DFT results

According to PBE, the (1 0 0) tetragonal NiAgCaP2 surface [I-4m2, tetragonal] (4.0 Å film) (remark: doubtful: it includes the strain energy of another functional's geometry) has a γ_surf of 0.8 J/m2.
According to PBEsol, a sheet of HfZrSeS3 has a mixing enthalpy ΔH_mix with respect to HfZrSe4 and HfZrS4 in the same 2D structure of 1.807 meV per atom.